{"formula": "an O vacancy with added N near the interface of amorphous HfO2 on amorphous In2O3", "case": "2.0 Å into the amorphous HfO2 from interface 1", "xc": "DFT (r2SCAN)", "remark": "one site in one model; a lower state of another sort isn't counted; a lower structure may be missing; the defect moves or rebonds away from this site; includes a wider rearrangement of the stack; not checked against measurements", "energy required to remove the N atom to a free atom, with the Fermi level at midgap of amorphous In2O3 [eV]": 3.96, "detachment energy of nitrogen as a free atom when the Fermi level lies at the conduction band edge of amorphous In2O3 [eV]": 2.84}
{"formula": "an O vacancy with added N near the interface of amorphous ZrO2 on amorphous SiO2", "case": "1.2 Å into the amorphous ZrO2 from interface 1", "xc": "DFT (r2SCAN)", "remark": "one site in one model; the defect moves or rebonds away from this site; a lower structure may be missing; includes a wider rearrangement of the stack; not checked against measurements", "binding energy E_b referenced to an isolated N atom, positive for a bound state, with the defect charge unchanged at +2 [eV]": 1.54}